Calculated properties

| formula | space group | functional | atomic volume [A^3/atom] |
|---|---|---|---|
| rhombohedral YTa2Fe9 | R-3m | DFT-r2SCAN | 13.9 |
| tetragonal La2PtO4 | I4/mmm | DFT-r2SCAN | 15.0 |
| monoclinic Mg3Hf2TiN6 | C2/m | DFT-r2SCAN | 10.8 |
| Ce6CrSi2S14 | P1 | DFT-r2SCAN | 22.8 |
| Li8ScO6 | R-3 | DFT-r2SCAN | 8.7 |
| cubic KBaHgBi | F-43m | r2SCAN+rVV10 | 36.1 |
| triclinic SnP15 | P-1 | r2SCAN+rVV10 | 21.4 |
| monoclinic Rb2PuSe3 | C2/m | r2SCAN+rVV10 | 33.0 |